Compound, Symmetry, Case, Functional, Result
La4Co3RhGe4, P-42m, -, r²SCAN, volumetric mass density 7.30 g/cm3; ΔE vs. competing phases 54 meV/atom; cohesive energy 4.92 eV/atom; density of states at the Fermi energy 0.48 per eV per atom
TiSi3, Cmcm, -, r²SCAN, volumetric mass density 3.75 g/cm3; cohesive energy 4.96 eV/atom; density of states at the Fermi energy 0.207 per eV per atom
TlPm₄Se₃, I4/mmm, -, r2SCAN+rVV10, volumetric mass density 7.79 g/cm3; ΔE vs. competing phases -9 meV/atom; density of states at the Fermi energy 0.29 per eV per atom
lutetium monoxide (LuO), Fm3̄m, -, r²SCAN, volumetric mass density 12.34 g/cm3; cohesive energy 6.42 eV/atom; density of states at the Fermi energy 0.363 per eV per atom
NaSn2As2, R-3m, -, rev-vdW-DF2, volumetric mass density 5.21 g/cm3; ΔE vs. competing phases -22 meV/atom; density of states at the Fermi energy 0.34 per eV per atom
InNbS₄, P2/c, no spin, r2SCAN+rVV10, volumetric mass density 4.24 g/cm3; cohesive energy 4.45 eV/atom
CaMnTiN₃, C2/m, -, r2SCAN+rVV10, volumetric mass density 4.47 g/cm3; ΔE vs. competing phases -12 meV/atom; cohesive energy 5.53 eV/atom
SrCuC, Pmmn, -, r²SCAN, volumetric mass density 4.53 g/cm3; ΔE vs. competing phases 147 meV/atom; cohesive energy 4.41 eV/atom; density of states at the Fermi energy 0.18 per eV per atom